Calculated properties

r2SCAN run on In1 O1 Sc2 (space group P6_3/mmc, No. 194) finished: elastic shear modulus = 75 GPa, Young's modulus E = 183 GPa
r2SCAN+rVV10 with HSE06 band edges run on cubic LaAlO3(110) with a cubic BaF2(110) overlayer, lattice match 2 finished: valence band offset (film relative to the substrate) = -2.75 eV, conduction band offset (film relative to the substrate) = 1.21 eV